DFT results

## low-density amorphous InGaZnO4 (4.75 g/cm³), O atom (bonded to 3 In and 1 Zn; 2.61 Å from the defect) at an O vacancy holding one H (charge +1; as H on metal; the missing O was bonded to 1 In, 2 Ga and 1 Zn; nearest metals Ga at 1.9 Å, Ga at 2.2 Å, In at 2.3 Å, Zn at 2.5 Å and Ga at 3.0 Å)
HSE06 on r2SCAN geometries results
remark: such values missed their lab check; a learned potential made the glass; the sign means little, as η is near 1
oxygen-17 quadrupolar coupling C_Q: -2.06 MHz